First-principles data

- Si(100)-(2×1) passivated with one H per dimer atom (two per dimer), etch step (*Si)2Si(OH)2 + H2O(g) → (*Si)Si(OH)3 + *SiH (H2O breaking the Si-Si back bond; once the site has reacted with 1 H2O), in-plane supercell area: 1.18 nm2: r2SCAN+rVV10 r(Si-O) at the TS, bond formed 1.82 Å, r(Si-H) at the TS, bond formed 2.29 Å, oxygen-hydrogen distance in the transition-state geometry, for the bond that breaks 0.98 Å, Si···Si separation in the transition state, a bond that is broken 3.15 Å, lower bound on the imaginary frequency of the transition state 103 cm-1